First-principles data

According to MACE-MPA-0+D3(BJ) (machine-learned potential), Ba2BiNbO6 (space group C2/m) has an average volume per atom of 16.1 Å3/atom.